First-principles data

LiY2PS2 (P-3m1) by r²SCAN+rVV10 → net spin moment 0.00 μ_B/atom
Cs5GdS4 (P42/nmc) by PBE → crystallographic density Dx 3.54 g cm⁻³, energy relative to competing phases 77 meV atom⁻¹, crystal binding energy relative to isolated atoms 3.23 eV/atom
Lu3O3(BO3) (P21/m) by PBE → formation energy -3.24 eV/atom
CsAg2ICl2 (P21/m) by r2SCAN → r2SCAN electronic dielectric constant 3.52
hexagonal YLuF₆ (P-6, #174) by r2SCAN → net spin moment 0.00 μ_B/atom
Zr8H9 (F-43m) by PBEsol → volume 12.3 Å³ per atom
Cs2PtI6 (Fm-3m) by r2SCAN → net spin moment 0.00 μ_B/atom
tetragonal Pt₂FeMn (P4/mmm, #123) by PBE → theoretical band gap 0.00 eV
CaFeO3 (Pnma) by r²SCAN+U → crystallographic density Dx 4.46 g cm⁻³, energy relative to competing phases -22 meV atom⁻¹, density of states at the Fermi level 0.12 per eV per atom
LiMoO2 (Fd-3m) by r²SCAN+U → crystallographic density Dx 5.48 g cm⁻³, energy relative to competing phases 6 meV atom⁻¹
orthorhombic Cr₂LiO₄ (Pmc2₁, #26) by r²SCAN+U → theoretical band gap 0.06 eV
tetragonal CrFeTlF₆ (I-4m2, #119) by r²SCAN+U → volume 14.5 Å³ per atom
cubic ThCs₂Cl₆ (Fm-3m, #225) by r²SCAN+rVV10 → crystallographic density Dx 3.94 g cm⁻³, energy relative to competing phases 17 meV atom⁻¹, crystal binding energy relative to isolated atoms 4.30 eV/atom
triclinic VS₂I₂ (P-1, #2) by r²SCAN+rVV10 → volume 27.6 Å³ per atom
trigonal Gd₂CCl₂ (P3m1, #156) by r²SCAN+rVV10 → formation energy -1.71 eV/atom
orthorhombic Rh₂DySi (Cmcm, #63) by PBE → volume 17.8 Å³ per atom
LuCuSi (P-6m2) by r2SCAN → theoretical band gap 0.00 eV
trigonal Gd₂GeBr₂ (P-3m1, #164) by r²SCAN+rVV10 → theoretical band gap 0.34 eV
CaGdMg2Au4 (P4/mmm) by r2SCAN → shear modulus 9 GPa, Young's modulus 27 GPa
monoclinic CrLi₂I₄ (C2/m, #12), double counting: following, kelvin: 600 by PBEsol+DMFT at 600 K, paramagnetic → DMFT band gap in the paramagnetic phase 0.9 eV, DMFT long-time local moment along one axis in the paramagnetic state, maximum over sites 4.1 μ_B, maximum DMFT instantaneous local moment √⟨m_z²⟩ 4.13 μ_B
cubic Ni₄N by PBEsol → volume 9.9 Å³ per atom
hexagonal U₃CaSb₂Te₃ (P6₃/mcm, #193) by r²SCAN+rVV10 → net spin moment 1.03 μ_B/atom
HoNiAl2 (Cmcm) by r2SCAN (remark: 4f moments left out) → net spin moment 0.00 μ_B/atom
tetragonal Al₂MgS₄ (P-42c, #112) by r2SCAN → net spin moment 0.00 μ_B/atom
rhombohedral K₂As (R-3m, #166) by r²SCAN with spin-orbit coupling → spin splitting at the top of the valence band with the r2SCAN meta-GGA 0.000 meV, r2SCAN-calculated Rashba SOC parameter α of the VB edge 0.00 eV Å, spin splitting at the bottom of the conduction band with the r2SCAN meta-GGA 0.000 meV, r2SCAN Rashba coefficient αR at the CBM 0.00 eV Å, valley splitting at the valence band maximum (r2SCAN) 0.000 meV
tetragonal CrCsO₂ (I-4, #82) by r2SCAN → highest magnetic moment on any atom 2.59 μ_B, magnetic polarization J 0.48 T, ferromagnetic stabilization energy relative to the lowest competing magnetic order 39 meV per magnetic atom
MnInO3 (Cc) by r²SCAN+U → net spin moment 0.80 μ_B/atom
trigonal Pb₂Nb₂C (P-3m1, #164) by r2SCAN → shear modulus 26 GPa, Young's modulus 66 GPa
rhombohedral CaCs₂Ge₄ (R3, #146) by HSE06 → net spin moment 0.00 μ_B/atom
orthorhombic Rh₄Hf₃Ge₄ (Immm, #71) by r2SCAN → volume 16.2 Å³ per atom
InGa2Al2As5 (C2) by r²SCAN+rVV10 → crystallographic density Dx 4.81 g cm⁻³, energy relative to competing phases 7 meV atom⁻¹, crystal binding energy relative to isolated atoms 3.63 eV/atom
orthorhombic SnNa₂F₆ (Fddd, #70) by r2SCAN → volume 13.3 Å³ per atom